DFT results

Within GW (G0W0 from PBE), cubic perovskite SrCsF3 is found to have a theoretical band gap Eg of 9.45 eV.
Si2GeSn (space group Pmm2) (-1.6% biaxial strain in the (001) plane) was studied in GGA-PBEsol, where its theoretical band gap Eg equals 0.00 eV.
Within PBE0, AlSb (space group F-43m) is found to have a theoretical band gap Eg of 2.40 eV. In experiments on AlSb (F-43m), the band gap is 1.65 eV (indirect).
NbTa4TiC6 (space group P3m1) was studied in GGA-PBEsol, where its theoretical band gap Eg equals 0.00 eV.